Computed values

Q: What does r²SCAN on r²SCAN+rVV10 geometries give for the reaction Hf-O + NH3 → Hf-NH2 + H-O of one molecule with one Hf-O bond in amorphous-phase HfO2 (at one 3.55 Å bond picked for a low transition state, with the attacked Hf bonded to 6 O, and the leaving O to 3 Hf at angles of 85°, 95° and 126° to the bond) (remark: barely checked against measurements; a learned potential made the glass; other bonds change too; probably about 0.2 eV too low, to judge by coupled cluster on molecules; the search is unsure in glasses with a metal; the attacked bond doesn't fully break)?
A: The activation barrier (from the molecule's lowest state beside the bond) is 0.35 eV.